First-principles data

HSE06 run on GeS₂Se₂W (C2/m, #12) (remark: doubtful: it includes the strain energy of another functional's geometry) finished: formation energy = -0.27 eV atom⁻¹